First-principles data

formula & method & Co-P distance to the leaving ligand in the reactant [Å] & total Wiberg-Mayer bond order to the leaving ligand & relaxed force constant of the bond that breaks [N/m] & Bader charge on the leaving ligand in the reactant [e] & electronic dissociation energy to unrelaxed fragments [kJ/mol] \\
\hline
gas-phase reaction CoCp(CO)(PH3) → CoCp(CO) + PH3 & PBE0-D3(BJ) & 2.092 & 0.66 & 210 & 0.15 & 119 \\